intermetallic ThFePb [P$\bar{6}$2m] by DFT (r2SCAN) => volumetric mass density 11.71 g cm⁻³, average nearest-neighbor distance 2.950 Å, lattice constant a 7.690 Å, c 4.111 Å, mean Fe–neighbor distance (9 nearest neighbors) 3.008 Å
Be$_{6}$P$_{2}$BiAs [Fmm2] by DFT-PBE => volumetric mass density 4.389 g cm⁻³, average nearest-neighbor distance 2.264 Å, lattice constant a 7.321 Å, cell parameter along the b axis 7.545 Å, c 10.96 Å, mean As–neighbor distance (6 nearest neighbors) 2.274 Å